According to DFT-r2SCAN, SnZn₆Sc₆Si₂ (C2/m) has an avg. distance from Sn to its 2 NNs of 2.712 angstrom and an avg. distance from Si to its 2 NNs of 2.630 angstrom.